formula; symmetry; method; result
Na3Np2VN6; C2/m; r²SCAN shifted to the HSE06 gap; "zero-frequency electronic refractive index 3.30; clamped-ion dielectric permittivity ε(∞) 10.9; double refraction at long wavelengths 1.432; birefringence Δn at 589 nm 0.987; absorption threshold for vertical transitions at α = 1 μm⁻¹ 1.45 eV; calculated excess of the optical onset over the energy gap 0.04 eV"
NbVCo; Imma; r²SCAN; "imaginary dielectric function ε_2 (interband only) at 0.5 eV 95; imaginary dielectric function ε_2 (interband only) at 0.75 eV 59; imaginary dielectric function ε_2 (interband only) at 1 eV 47; imaginary dielectric function ε_2 (interband only) at 1.25 eV 44; imaginary dielectric function ε_2 (interband only) at 1.5 eV 40; imaginary dielectric function ε_2 (interband only) at 2 eV 33"
ZnCo8Y3; R3m, no. 160; r²SCAN; "logarithmic volume derivative of the magnetic moment 1.02; bulk modulus under hydrostatic loading 117 GPa"
BiSb3; R-3m, no. 166; r²SCAN+rVV10; "average partial charge on bismuth by Bader partitioning 0.22 e; average partial charge on antimony by Bader partitioning -0.07 e"